Simulation summary

clean TiN(100), reaction imidazole → C3H3N2* + H* (by C-H scission, on the surface's metal atoms), in-plane cell area 1.16 nm² | RPBE//r²SCAN+rVV10 (remark: not checked against measurements; its electronic state is in doubt) | reaction energy (from the separated reactants to the adsorbed products): 0.23 eV
CH3O(ads) → HCHO(ads) + H(ads) on Al3Sc(111) with mixed Al/Sc termination | RPBE//rev-vdW-DF2 (remark: not checked against measurements) | reaction energy (each species adsorbed separately): 0.42 eV
otherwise H-covered Si(001)-2×1, reaction BH2* + H* → BH* + H2(g) (elimination from an adsorbed fragment; the group's H leaves with the other site's H) at neighbouring atoms of two dimers in one row (Ge-BH2 and Ge-H), 2.36 nm² cell | rev-vdW-DF2//r²SCAN+rVV10 (remark: not checked against measurements; the surface rearranged as it relaxed) | reaction energy (to the separated products, at the best site found): 0.71 eV
amorphous SiBCN with 8% H (modelled as Si28B24N54C8H10), reaction Si-C + H2O → Si-OH + H-C of one molecule with one Si-C bond, at one 2.01 Å bond picked as typical, with the attacked Si bonded to 2 N and 2 C, and the leaving C to 4 Si at angles of 91°, 115° and 117° to the bond | rev-vdW-DF2 on r²SCAN+rVV10 geometries (remark: the same calculation in r2SCAN+rVV10 missed its lab check on reaction energies; the glass is a bond-switching model; other bonds change too; this glass's gap and easiest reactions may be those of defects) | reaction energy (from the free gas and the empty glass, negative if favourable): 1.33 eV
α-cristobalite SiO2(101) with 4.9 single silanols per nm², reaction O-AlMe2* → O-Al(CH2)* + CH4 (hydrogen transfer between ligands; following O-H* + AlMe3 → O-AlMe2* + CH4; the grafted Al is bonded to one O and one OH of the surface), 1.63 nm² cell | RPBE//r²SCAN+rVV10 (remark: not checked against measurements; other bonds change too) | reaction energy (to the separated products): -1.09 eV | reaction energy (to the adsorbed products, before desorption): -0.97 eV | desorption energy of the gaseous product: -0.12 eV
bixbyite-structure In2O3(111) surface hydroxylated with 3.4 bridge-bonded OH per nm², reaction O-H* + Si2Cl6 → O-Si(SiCl3)Cl2* + HCl (first ligand exchange; SiCl3 = trichlorosilyl), in-plane supercell area 1.78 nm² | rev-vdW-DF2//r²SCAN+rVV10 (remark: not checked against measurements; other bonds change too) | reaction energy (from the separated reactants to the separated products): -0.94 eV
fluorinated wurtzite ZnO(0001), with 5.6 bridging F per nm², etch step *ZnF + HCl(g) → *ZnF-Cl + H (on 1 F) (HCl splitting its H-Cl bond), 1.08 nm² cell, site where one oxygen atom initially has bonds of 1.94, 2.01, 2.04 and 2.05 Å to zinc | HSE06-D3(BJ)//r²SCAN+rVV10 (remark: not checked against measurements; the polar slab has an unscreened field) | reaction energy (from the separated reactants to the product): -1.20 eV
the reaction AlH(N(CH3)3)* → AlH* + N(CH3)3* on Al-terminated RuAl(100) | r²SCAN+rVV10//rev-vdW-DF2 (remark: this method puts whole depositions too far uphill) | reaction energy (each species adsorbed separately): -0.23 eV
amorphous InGaZnO4 with 6.9×10¹⁴ OH/cm², reaction O-H* + O-Ta(NMe2)4* → (O)2Ta(NMe2)3* + HNMe2 (later ligand exchange; following O-H* + Ta(NMe2)5 → O-Ta(NMe2)4* + HNMe2; the grafted Ta is bonded to two O of the surface), in-plane supercell area 1.16 nm² | RPBE//r²SCAN+rVV10 (remark: not checked against measurements; one patch of a glass that a learned potential made) | reaction energy (to the separated products): 0.40 eV | reaction energy (to the adsorbed products, before desorption): 0.77 eV | desorption energy of the gaseous product: -0.36 eV
Ge(111) whose top-layer Ge atoms each carry one Cl, etch step (*Ge)GeCl3 → *GeCl + GeCl2(g) (GeCl2 leaving; once the site has reacted with 2 HCl), 1.25 nm² slab cell | rev-vdW-DF2//r²SCAN+rVV10 (remark: r2SCAN+rVV10 missed its lab check on desorption; includes the strain of a crowded layer) | reaction energy (to the separated products): -0.24 eV | desorption energy of the gaseous product: 0.32 eV
the reaction CH2CHCHCH2* → CH2CHCHCH* + H* on Mo(110) | rev-vdW-DF2 (remark: not checked against measurements) | reaction energy (each species adsorbed separately): -0.43 eV
surface step CoH(PF3)4* + H* ⟶ Co(PF3)4* + H2* on CoSi2(111) terminated by Si | optB88-vdW//rev-vdW-DF2 (remark: this method puts whole depositions too far uphill; the surface itself rearranges) | reaction energy (each species adsorbed separately): 0.76 eV
the reaction Co(CH3N(CH2)CH2CH2N(CH3)CH3)* → Co* + CH3N(CH2)CH2CH2N(CH3)CH3* on Al/Co-terminated CoAl(110) | RPBE//rev-vdW-DF2 (remark: this method puts whole depositions too far uphill; may include the slab's own magnetism; the program warned about an electronic state) | reaction energy (each species adsorbed separately): 0.57 eV
amorphous Ta2O5 with 4.7 OH per 100 Å² of surface, reaction O-H* + Hf(OiPr)4 → O-Hf(OiPr)3* + iPrOH (Hf(OiPr)4 = tetraisopropoxohafnium), in-plane cell area 1.27 nm² | HSE06-D3(BJ)//r²SCAN+rVV10 (remark: not checked against measurements; one patch of a glass that a learned potential made; the path is probably at a poor site; the slab has a lower form) | reaction energy (from the separated reactants to the adsorbed products): -2.31 eV | reaction energy (from the separated reactants to the separated products): -1.68 eV | reaction energy (from the separated reactants to the separated products, with the surface annealed): -2.32 eV | desorption energy of the gaseous product: 0.63 eV
the reaction Ir(MeCp)* + O* → Ir(cyclo[C(CH2)CHCHCHCH])* + OH* on Ir(211) | rev-vdW-DF2 (remark: this method puts whole depositions too far uphill) | reaction energy (each species adsorbed separately): -0.68 eV
reaction B2* → 2 B* on Si-terminated TaSi2(10-12) | rev-vdW-DF2 (remark: not checked against measurements) | reaction energy (each species adsorbed separately): -0.35 eV
amorphous Al2O3 with 7.2 OH per 100 Å² of surface, reaction O-H* + MoO2Cl2 → O-MoO2Cl* + HCl at a full inhibitor layer of butylphosphonic acid (bound by BuPO3H2 + OH* → PC4H10O3* + H2O; 5.4 per nm²), less one molecule per cell,, in-plane cell area 1.11 nm² | HSE06-D3(BJ)//r²SCAN+rVV10 (remark: not checked against measurements; one patch of a glass that a learned potential made; the reference layer relaxed to a lower form; the slab has a lower form) | reaction energy (from the separated reactants to the adsorbed products): -0.34 eV | reaction energy (from the separated reactants to the separated products): -1.01 eV
the reaction CH3NH* → CH3N* + H* on Si-terminated NbSi2(10-12) | r²SCAN+rVV10//rev-vdW-DF2 (remark: not checked against measurements) | reaction energy (each species adsorbed separately): -0.18 eV
the reaction AlCpI2* → AlI2* + (Cp)* on Al-terminated Al3Ti(110) | optB88-vdW//rev-vdW-DF2 (remark: this method puts whole depositions too far uphill) | reaction energy (each species adsorbed separately): 0.11 eV
the reaction CH3CCHCH* → CH2CCHCH* + H* on Si-terminated PtSi(011) (axes b < a < c) | rev-vdW-DF2 (remark: not checked against measurements) | reaction energy (each species adsorbed separately): -0.12 eV
elementary step BH2N(C(CH3)(NCH3))(CH3)* → BH2* + Me-amd* on the (111) surface of nickel, Me-amd: N,N'-dimethylacetamidinate | RPBE//rev-vdW-DF2 (remark: not checked against measurements) | reaction energy (each species adsorbed separately): 0.54 eV
the reaction SiH2I* → SiHI* + H* on Si/Ti-terminated C54-TiSi2(131) (axes a < b < c) | RPBE//rev-vdW-DF2 (remark: not checked against measurements) | reaction energy (each species adsorbed separately): -0.21 eV
otherwise unpassivated AlN(10-10) surface, reaction H* + H* → H2(g) (recombinative desorption) at two top atoms that surface each other across a trough (Al-H and N-H), in-plane supercell area 1.23 nm² | RPBE//r²SCAN+rVV10 (remark: not checked against measurements) | reaction energy (to the separated products): 1.11 eV | reaction energy (to the adsorbed products, before desorption): 1.05 eV | desorption energy of the gaseous product: 0.05 eV
SiH2N(CH3)2(ads) → SiHN(CH3)2(ads) + H(ads) on NiSi(111) with mixed Ni/Si termination | optB88-vdW//rev-vdW-DF2 (remark: not checked against measurements) | reaction energy (each species adsorbed separately): -0.39 eV